{"formula": "Hf", "sg": "P63/mmc", "case": "C trapped at a vacancy, vacancies in equilibrium, under 1 bar each of CH4 and H2, if no compound forms", "xc": "r2SCAN meta-GGA", "remark": "not checked against measurements; a site further from the vacancy may bind it more; beyond the dilute limit, so only a formal value", "log10 of the carbon solubility (atoms per host atom) at 800 °C": -0.3}
{"formula": "monoclinic HfO2", "sg": "P21/c", "case": "C on O's site next to In on Hf's site, charge +3, on the O site with 3 Hf at 2.04 to 2.14 Å, atom: In with 4 O at 2.03 to 2.36 Å and 1 C at 2.15 Å, part of the defect", "xc": "HSE06 ΔSCF on r2SCAN geometries", "remark": "such values missed their lab check, which had only other elements", "In 3d core-level binding energy shift relative to substitutional In on the Hf site in charge state -1 [eV]": 0.99}
{"formula": "an N vacancy with added 2 F near the interface of Si2N2O on Si(001)", "case": "0.2 Å into the Si from interface 1", "xc": "HSE06 hybrid DFT", "remark": "one site in one model; includes a wider rearrangement of the stack; not checked against measurements", "energy required to remove 2 F as free atoms, with the charge staying at 0 [eV]": 10.05}
{"formula": "single-layer α-In2Se3-structured AlInSe3 with atomic planes Se/Al/Se/In/Se from the bottom up", "case": "the polar form is the one with its fourfold metal below, in a form with sixfold metals and the middle anion off-centre, on its own relaxed lattice", "xc": "r2SCAN meta-GGA", "remark": "not checked against measurements", "E − E_polar [meV per 5-atom cell]": 178.52}